With ωB97M-V//ωB97X-D3(BJ), we obtain for gaseous InF3(PMe3) (name: trifluoro(trimethylphosphine)indium) a P(3p) character of the hole left by vertical ionisation of 42 %, a F(2p) character of the hole left by vertical ionisation of 27 %, a C(2p) character of the hole left by vertical ionisation of 9 %, a H(1s) character of the hole left by vertical ionisation of 8 %, a P(3s) character of the hole left by vertical ionisation of 5 % and a r.m.s. radius of the orbital that loses an electron on vertical ionisation of 2.2 Å.

With r2SCAN+rVV10, we obtain for a bilayer of H-MoSTe (S-Mo-Te from the bottom) on WSe2 in AbA AbA stacking (stacking notation starts at the bottom, capitals mark anions, common in-plane lattice imposed on the layers) (remark: not checked against measurements) an energy difference ΔE with respect to the AbA BcB stacking order of 81.77 meV per unit cell, a d_int (distance between the layers' facing atomic planes) of 3.768 Å and a potential step ΔV (upper minus lower vacuum) of 1446.5 mV.

Calculations on Sn on Ga's site in wurtzite GaN (P63mc) (charge +1, no free-carrier scattering, 1e20 defects/cm³, averaged over directions) with PBEsol (partly with r2SCAN force constants) + T-matrix and Boltzmann transport (remark: the same calculation in r2SCAN missed its lab check on dopants that give free carriers; the defect's scattering is probably a little low) yield a κL reduction at room temperature of 32 % and an extra thermal resistivity at room temperature of 2.1 m K/kW.

Calculations on the gas-phase dissociative ionization e⁻ + RuMeF2 → RuMeF + F⁺ + 2 e⁻ with B2GP-PLYP-D3(BJ)//ωB97X-D3(BJ) (remark: not checked against measurements) yield a thermodynamic threshold energy at 0 K of 22.05 eV.

Calculations on surface decomposition of TiCl₂* to TiCl* + Cl* on the Si termination of TiSi₂(111) in the C54 phase with rev-vdW-DF2 (remark: this method puts whole depositions too far uphill) yield a reaction energy with each species adsorbed separately of 0.16 eV.

Calculations on fluorine hopping between interstitial positions in TaN (P-62m) (the diffusing fluorine pushes a host nitrogen atom off its site and takes its place along the way) with r²SCAN (remark: not checked against measurements; a lower path may have been missed) yield a migration energy for three-dimensional diffusion excluding zero-point energy of 4.56 eV and a migration energy for three-dimensional diffusion including zero-point energy of 4.53 eV.

Calculations on a zinc atom occupying an aluminum lattice site in cubic AlSb (growth conditions chosen to minimise the dopant's formation energy, chemical potentials of 0 eV (Zn) and -0.37 eV (Al) referenced to the elements) with r2SCAN+rVV10 with HSE06 band edges + a hydrogenic model with r2SCAN's band mass (remark: not checked against measurements) yield a formation energy E_f of the defect with charge 0 for a Fermi level at the top of the valence band of 0.76 eV.

Calculations on a defect pair of a fluorine atom occupying an oxygen lattice site and a magnesium atom occupying a hafnium lattice site in HfZrO₄ (Pc) (ordered alloy, lowest-energy configuration for each charge state) with r²SCAN (remark: not checked against measurements) yield a lowest principal value of the elastic dipole tensor for q = -1, EF = E_VBM (positive = expansive) of -1.5 eV, an intermediate principal value of the force dipole tensor (elastic dipole, positive for dilation of the crystal) in the -1 charge state, EF at the valence band top of 1.1 eV and a highest elastic dipole principal value for the defect with charge -1, Fermi level at the top of the valence band (expansion positive) of 3.4 eV.

Calculations on a N(CH₃)₂ adlayer on the Al-terminated γ-TiAl(110) surface (periodic surface cell of 1.37 square nanometres) with RPBE//rev-vdW-DF2 (remark: not checked against measurements; the surface itself rearranges; at best metastable in rev-vdW-DF2; may be far too high, as forms that rebuild the surface were set aside) yield a coverage-dependent average formation energy per adsorbate, θ = 7.3 nm⁻², relative to CH₄, NH₃ and H₂ in the gas phase of 3.54 eV.

With transition-state theory on r2SCAN+rVV10, we obtain for one He atom in amorphous BN with sp² bonding (bottleneck geometry for a single cell: centre to nearest atom of the empty glass 1.81 Å, ring composition 6 B and 6 N, shortest guest–glass separation He···N 2.02 Å) (remark: not checked against measurements; the glass is a bond-switching model; uncertain by an order of magnitude or more; a real film may be far more permeable) a cell-specific log10 permeability (mol/(m s Pa), dilute gas, T = 25 °C) of -41.8, a cell-specific log10 permeability (mol/(m s Pa), dilute gas, T = 200 °C) of -31.4 and a cell-specific log10 permeability (mol/(m s Pa), dilute gas, T = 400 °C) of -26.1.

With PBE0-D3(BJ)//ωB97X-D3(BJ), we obtain for the gas-phase dissociation TaCl3I → TaCl3 + I (remark: not checked against measurements; includes a large, rough spin-orbit shift; a ground state's spin is unsure) a bond dissociation energy (BDE) at 0 K of 3.03 eV.

With CCSD(T)//ωB97X-D3(BJ), we obtain for the polar dissociation of an isolated Cd(OH)₂ molecule to Cd(OH)⁺ and OH⁻ by electron impact (remark: not checked against measurements) a thermodynamic threshold energy at 0 K of 10.09 eV.

With r2SCAN with HSE06 band edges, we obtain for a lithium atom occupying a silicon lattice site in 4H-SiC (Wyckoff site 2a, coordination number 4 with C ligands, mean distance 1.88 Å, optimal growth conditions for this dopant, elemental-referenced chemical potentials -0.17 eV (Li) and -0.58 eV (Si)) (remark: not checked against measurements) a formation energy E_f of the defect with charge 0 for a Fermi level at the top of the valence band of 5.07 eV, a formation energy E_f of the defect with charge -1 for a Fermi level at the top of the valence band of 6.36 eV, a formation energy E_f of the defect with charge -2 for a Fermi level at the top of the valence band of 8.10 eV and an energy of defect formation with the Fermi level at the gap centre of 4.79 eV.

Calculations on tetragonal (P42/nmc) ZrO2 with Ce on 6.25% of the cation sites, with the dopants filling adjacent cation planes in turn, normal to the polar phase's c axis (stress-free, Zr30Ce2O64 cell) with HSE (remark: not checked against measurements) yield a shortest pseudocubic lattice parameter of 5.096 Å, a middle pseudocubic lattice parameter of 5.097 Å and a longest pseudocubic axis of 5.219 Å.

Calculations on an O atom (bonded to 1 In and 2 Ga at 1.84 to 2.08 Å) in amorphous In-Ga-O with In:Ga = 1:1 (defect-free, melt-quenched sample 4) with LAK on r2SCAN geometries (remark: such values missed their lab check; a learned potential made the glass) yield a ¹⁷O quadrupole coupling constant (C_Q) of 5.11 MHz.

With ωB97M-V/SMD//B3LYP-D4, we obtain for the aqueous oxidation of the Si-Si bond of SiH2-SiH2 in the ring SiH2(SiH2)3 (a cluster model of amorphous silicon) by peracetic acid (3 further explicit waters, etchant at 1 mol/L, multistep oxidation) (remark: this method missed its lab check) an electronic energy ΔE of the prereaction complex referenced to the free reactants of -29.2 kJ mol⁻¹, a relative electronic energy of TS1 (Si–O formation and 2 H transfers, separated reactants taken as zero) of 32.6 kJ mol⁻¹, an electronic energy of the intermediate relative to the separated reactants (with the bond whole) of 28.0 kJ/mol, an electronic energy of the second transition state relative to the separated reactants (Si-O forms, Si-Si breaks, O-O breaks and 2 H transfers) of 44.5 kJ/mol and an electronic energy of the product complex relative to the isolated reactants of -565.8 kJ mol⁻¹.

Calculations on PH3 adsorbed on Si₀.₅Ge₀.₅(100)(2×1) at 1 ML H coverage (one H on each dimer atom) (1.22 nm² periodic slab model) with transition-state theory on rev-vdW-DF2//r2SCAN+rVV10 (remark: not checked against measurements; one random arrangement of the alloy) yield a decadic logarithm of the molecular desorption rate constant in s⁻¹ at 150 °C of 12.9.

Calculations on the TaC(100)-supported Co_5 cluster (bare support) (lowest total energy among the structures sampled, no cluster-surface reaction) with r2SCAN+rVV10 (remark: this method missed its lab check; a larger cell may hold a lower, longer shape) yield an energy gain per atom on clustering of isolated adatoms (positive if clustering is favorable) of 0.99 eV, a single-atom removal energy, referenced to an isolated adatom on the surface of 1.26 eV, a binding energy per atom relative to free atoms (positive = bound) of 3.97 eV and a reaction energy for dissociation into adsorbed fragments of 3 and 2 atoms of 1.40 eV.

Calculations on an interstitial O₂ molecule in a-InZnO with In:Zn = 2:1 (at a site beside a void where it rests at charge 0 as a triplet O2 molecule, with O bonded to no metal, and O bonded to Zn at 2.27 Å, Zn at 2.45 Å, Fermi level at the conduction band minimum, against O2 gas) with r²SCAN (remark: a learned potential made the glass; not checked against measurements, and a related check on crystals missed; without dispersion; one site in one model; in a larger cell the conduction band may take its electrons) yield a formation energy in charge state -1 of 0.64 eV.

With LAK, we obtain for YRhB₄ (Pbam) (r²SCAN geometry, c < a < b setting) a G/A (ballistic) across (111) of 0.259 ×10¹⁵ S/m².

Calculations on an MFM capacitor at 0 V (ferroelectric: tetragonal P4mm PbTiO₃ (001), both electrodes: Pt (001)) (17 cation planes thick, ending in PbO, fcc Pt strained to fit the film, abrupt single-domain model, with Sr in place of all the outermost cations at its top interface, polarized toward the top interface, planes counted from the interface that the polarization points away from) with r2SCAN+rVV10 (remark: not checked against measurements) yield an out-of-plane polar cation–anion displacement in cation layer 13 of 0.30 Å, an out-of-plane polar cation–anion displacement in cation layer 14 of 0.24 Å, an out-of-plane polar cation–anion displacement in cation layer 15 of 0.31 Å, an out-of-plane polar cation–anion displacement in cation layer 16 of 0.21 Å and an out-of-plane polar cation–anion displacement in cation layer 17 of 0.26 Å.

With r²SCAN, we obtain for F_i in a-In-Ga-Zn-O (In:Ga:Zn = 1:1:4) (site where it relaxes to a fluoride ion in the -1 charge state, F coordinated to Ga (2.05 Å) and In (2.22 Å), Fermi level at the CBM, relative to ½F₂) (remark: a learned potential made the glass; not checked against measurements; one site in one model; includes a lasting rearrangement of the glass) a formation energy in charge state -1 of -3.13 eV.

With r2SCAN+rVV10, we obtain for one NH3 molecule in organosilicate glass (SiCOH) with two methyl groups to three Si (modelled as Si27C18O45H54) (at one cell's bottleneck, centred 1.82 Å from the nearest atom of the undisturbed glass, closest contact H to H 2.22 Å) (remark: not checked against measurements; the glass is a bond-switching model) a percolation barrier for permeation through the glass, measured from the free gas of -0.11 eV, an activation energy for diffusion, from the most stable site to the top of the easiest path through the glass of 0.34 eV and a ZPVE contribution to the permeation energy barrier of 0.06 eV.

Calculations on HCl precursor or reactant on an unpassivated β-Mo₂N(001) surface (not dissociated, surface concentration 0.69E14 cm-2) with rev-vdW-DF2 (remark: the surface is metastable, as it has a lower form; at best metastable, as a reacted form is lower in r2SCAN+rVV10) yield a d_min(Cl_ads-Mo_surf) of 2.70 Å.

With HSE06 on r2SCAN geometries, we obtain for an O atom (bonded to 3 Ga; 3.52 Å from the defect) at interstitial H (charge -1; as H on metal; nearest metals Ga at 1.5 Å, Ga at 2.7 Å, Ga at 2.9 Å, Ga at 3.1 Å and Ga at 3.4 Å) in non-crystalline Ga₂O₃ (remark: such values missed their lab check; a learned potential made the glass; usually not the lowest form at this charge) a ¹⁷O quadrupole coupling constant (C_Q) of 5.22 MHz.

With transition-state theory on ωB97M-V//r2SCAN+rVV10, we obtain for the reaction O-H* + GaMe3 → O-GaMe2* + CH4 (GaMe3 = trimethylgallium) on a-HfO₂ with a surface OH coverage of 6.7 per nm² (at a gas pressure of 10 Pa, in a 1.19 nm² simulation cell) (remark: r2SCAN+rVV10 missed its lab check on sticking probabilities; one patch of a glass that a learned potential made) a log10 of the net rate per site in s⁻¹ at 150 °C, ignoring competing reactions of 2.9, a log10 of the net rate per site in s⁻¹ at 250 °C, ignoring competing reactions of 2.0, a log10 of the net rate per site in s⁻¹ at 350 °C, ignoring competing reactions of 1.4 and a log10 of the net rate per site in s⁻¹ at 450 °C, ignoring competing reactions of 1.0.

Calculations on a defect pair of a magnesium atom occupying a silicon lattice site and a tin atom occupying a silicon lattice site in quartz (SiO₂) (P3₂21) (total spin moment of 2 μB in the +2 charge state and 1 μB in the +1 charge state, with a metastable structure in the +1 charge state) with r²SCAN (remark: it has rearranged away from the named sites; the same atoms are lower as another defect; one charge would lose its carrier to a band; from an extrapolated curve; such barriers missed their lab check, and real ones can be far lower) yield a hole capture barrier from Marcus theory (initial charge state +1) of 0.48 eV.

Calculations on SiCl4 adsorbed on bare Ag(111) (coverage 0.87 per nm², reacted: split into SiCl3 (on Ag) and Cl (on Ag), 1 Si-Cl bond opened) with r2SCAN+rVV10 (remark: this method missed its lab check; other products may be lower) yield a reactive chemisorption energy, gas-phase reference (negative = exothermic) of -0.85 eV.

With RPBE//r2SCAN+rVV10, we obtain for initially bare monoclinic ZrO2(-111), after adsorbing 3.0 HBr per nm² (1.33 nm² cell) (remark: a rebuilt layer, which a real surface needn't reach) a ΔE_vac vs. the unmodified surface (referenced to the potential deep in the slab) of 0.55 eV.

Calculations on an O atom (in ClMoO2; bonded to Mo, and to Ge of the surface) of the adsorbed product of the step MoO2Cl2 → MoO2Cl* + Cl* on adsorbate-free Ge(100) with buckled Ge-Ge dimers in a p(2×2) arrangement (surface coverage 0.78 nm⁻²) with r2SCAN+rVV10 (remark: the product may have lower forms) yield a bond distance R(O–Mo) of 1.84 Å, an O–Ge bond length to the surface of 1.89 Å and a z coordinate relative to the highest non-hydrogen atom of the slab without adsorbate of 1.0 Å.

Calculations on the dissociation of RuI₂ into RuI and I in the gas phase with ωB97M-V//ωB97X-D3(BJ) (remark: not checked against measurements; includes a large, rough spin-orbit shift) yield a bond dissociation energy (BDE) at 0 K of 2.46 eV.

With rev-vdW-DF2, we obtain for a supported Pt_4 cluster on a single layer of WSe₂ (lowest total energy among the structures sampled, no cluster-surface reaction) (remark: the same calculation in r2SCAN+rVV10 missed its lab check) an energy gain per atom on clustering of isolated adatoms (positive if clustering is favorable) of 1.06 eV, an excess energy per atom relative to the bulk metal of 2.17 eV and a reaction energy for dissociation into adsorbed fragments of 2 and 2 atoms of 3.32 eV.